Simulation summary

Q: What does HSE06+D3(BJ) give for monoclinic LaIBr (P2_1/m, #11)?
A: The volume is 34.3 Å3/atom.

Task: estimate the r2SCAN+D3(BJ) result for a neutral Te-on-In antisite in CuInTe2 (R3m) (28-atom cell).
Answer: mean density of states in a window of roughly ±0.4 eV centred on E_F 0.255 states/eV per atom

Task: estimate the rVV10 result for SrNi2Ge2 (I4/mmm).
Answer: mean density of states in a window of roughly ±0.2 eV centred on E_F 0.621 states/eV per atom

Task: estimate the r2SCAN result for orthorhombic Ba3Zn2Ge2 (Immm, #71).
Answer: volume 31.0 Å3/atom

Task: estimate the rigid-ion Morse (force field) result for BaNiO2 (P3121).
Answer: bulk modulus 74 GPa

Task: estimate the AM05 result for a neutral Sn-on-Cu antisite (site 1 of 6) in NiCu11Sn4 (Pmm2) (32-atom cell, from the pure elements) (remark: doubtful: it includes the strain energy of another functional's geometry).
Answer: energy of formation 1.32 eV

Task: estimate the HISS result for a sheet of SnAu2F8 (P-1) (1 layer).
Answer: computed minimum vertical band gap 4.138 eV

Q: What does PET-OMAD-S (machine-learned potential) give for a Ti_Hf^× center in rhombohedral Hf6TiN7 (R-3, #148) (28-atom cell, from the pure elements)?
A: The energy of formation is 0.05 eV.